Computed values

| Compound | Case | Theory | Remark | Result |
|---|---|---|---|---|
| amorphous ZnSnO3 | one H2O molecule | PBE0-D3(BJ) on r²SCAN+rVV10 geometries | not checked against measurements; a learned potential made the glass; for the intact gas, which may also react with the glass; may be too low, as a cell with no path isn't counted | barrier to permeation (highest point of the easiest path through the glass, relative to the free gas, median from one cell) 2.61 eV |
| non-crystalline GeO2 | one Ar atom, at one cell's bottleneck, in a ring of 8 Ge and 8 O atoms, centred 2.09 Å from the nearest atom of the undisturbed glass, closest contact Ar to O 2.60 Å | r²SCAN on r²SCAN+rVV10 geometries | not checked against measurements; a learned potential made the glass | bottleneck energy of the easiest permeation path through the glass, relative to the permeant in vacuum 1.18 eV; migration barrier from the lowest-energy site to the highest saddle point on the most favorable path through the glass 1.26 eV |
| non-crystalline As2Se3 | one NO molecule, at the bottleneck of one simulation cell, centered 1.89 Å from the nearest atom of the unperturbed glass, shortest guest–host contact N···As 2.17 Å | PBE0-D3(BJ) on r²SCAN+rVV10 geometries | not checked against measurements; a learned potential made the glass; the search can miss sites where the gas takes an electron or reacts; what the saddle joins is unconfirmed; the gas is partly an ion, which semilocal DFT favours | bottleneck energy of the easiest permeation path through the glass, relative to the permeant in vacuum 0.72 eV; migration barrier from the lowest-energy site to the highest saddle point on the most favorable path through the glass 0.94 eV |
| amorphous CaMgSi2O6 | one N2 molecule, at one cell's bottleneck, in a ring of 2 Ca, 1 Mg, 3 Si and 6 O atoms, centred 1.46 Å from the nearest atom of the undisturbed glass, closest contact N to O 2.38 Å | PBE0-D3(BJ) on r²SCAN+rVV10 geometries | not checked against measurements; a learned potential made the glass; bonds of the glass change; a lower path may be missing | bottleneck energy of the easiest permeation path through the glass, relative to the permeant in vacuum 3.02 eV; migration barrier from the lowest-energy site to the highest saddle point on the most favorable path through the glass 2.39 eV |
| non-crystalline Hf2Si2O5N2 | one Ar atom, at one cell's bottleneck, in a ring of 4 Hf, 1 Si and 5 O atoms, centred 1.85 Å from the nearest atom of the undisturbed glass, closest contact Ar to Hf 2.42 Å | PBE0-D3(BJ) on r²SCAN+rVV10 geometries | not checked against measurements; a learned potential made the glass; bonds of the glass change | bottleneck energy of the easiest permeation path through the glass, relative to the permeant in vacuum 4.36 eV; migration barrier from the lowest-energy site to the highest saddle point on the most favorable path through the glass 3.41 eV |
| non-crystalline In2O3 | one He atom, at one cell's bottleneck, in a ring of 3 In and 3 O atoms, centred 1.82 Å from the nearest atom of the undisturbed glass, closest contact He to O 2.03 Å | r²SCAN on r²SCAN+rVV10 geometries | not checked against measurements; a learned potential made the glass | bottleneck energy of the easiest permeation path through the glass, relative to the permeant in vacuum 1.86 eV; migration barrier from the lowest-energy site to the highest saddle point on the most favorable path through the glass 1.72 eV |
| H12Si108 model of a-Si:H with 10% H | one Kr atom | rev-vdW-DF2 on r²SCAN+rVV10 geometries | not checked against measurements; a learned potential made the glass; in some cells a lower path may be missing | activation energy for permeation, from the gas phase to the top of the easiest path through the glass (median of 5 cells) 4.44 eV; activation energy for diffusion, from the most stable site to the top of the easiest path through the glass (median of 5 cells) 4.69 eV |
| non-crystalline Al3O3N | one N2 molecule, at one cell's bottleneck, in a ring of 6 Al, 1 N and 5 O atoms, centred 0.91 Å from the nearest atom of the undisturbed glass, closest contact N to Al 2.17 Å | PBE0-D3(BJ) on r²SCAN+rVV10 geometries | not checked against measurements; a learned potential made the glass; bonds of the glass change; for the intact gas, which may also react with the glass | bottleneck energy of the easiest permeation path through the glass, relative to the permeant in vacuum 4.81 eV; migration barrier from the lowest-energy site to the highest saddle point on the most favorable path through the glass 3.01 eV |
| amorphous Ta2O5 | one Kr atom, at one cell's bottleneck, in a ring of 6 Ta and 6 O atoms, centred 1.66 Å from the nearest atom of the undisturbed glass, closest contact Kr to O 2.50 Å | rev-vdW-DF2 on r²SCAN+rVV10 geometries | not checked against measurements; a learned potential made the glass; bonds of the glass change; one of the path's saddles is unconfirmed, so the barrier may be too low | bottleneck energy of the easiest permeation path through the glass, relative to the permeant in vacuum 4.82 eV; migration barrier from the lowest-energy site to the highest saddle point on the most favorable path through the glass 3.56 eV |
| non-crystalline Y2Si2O7 | one H2 molecule, at one cell's bottleneck, in a ring of 2 Y, 3 Si and 5 O atoms, centred 1.72 Å from the nearest atom of the undisturbed glass, closest contact H to O 2.18 Å | rev-vdW-DF2 on r²SCAN+rVV10 geometries | not checked against measurements; a learned potential made the glass | bottleneck energy of the easiest permeation path through the glass, relative to the permeant in vacuum 1.18 eV; migration barrier from the lowest-energy site to the highest saddle point on the most favorable path through the glass 1.21 eV |
| non-crystalline TiSi2O6 | one triplet O2 molecule, at one cell's bottleneck, in a ring of 2 Ti, 4 Si and 6 O atoms, centred 1.97 Å from the nearest atom of the undisturbed glass, closest contact O to O 2.52 Å | r²SCAN+rVV10 | not checked against measurements; a learned potential made the glass; the search can miss sites where the gas takes an electron or reacts | bottleneck energy of the easiest permeation path through the glass, relative to the permeant in vacuum 0.68 eV; migration barrier from the lowest-energy site to the highest saddle point on the most favorable path through the glass 1.00 eV; zero-point contribution to the permeation barrier 0.05 eV |
| non-crystalline Nb2O5 | one H2O molecule, at the bottleneck of one simulation cell, centered 1.68 Å from the nearest atom of the unperturbed glass, shortest guest–host contact H···O 1.69 Å | r²SCAN+rVV10 | not checked against measurements; a learned potential made the glass; bonds of the glass change; for the intact gas, which may also react with the glass; what the saddle joins is unconfirmed; the barrier is only a lower bound for its path; one of the path's saddles is unconfirmed, so the barrier may be too low; a lower path may be missing | bottleneck energy of the easiest permeation path through the glass, relative to the permeant in vacuum 0.64 eV; zero-point contribution to the permeation barrier 0.11 eV |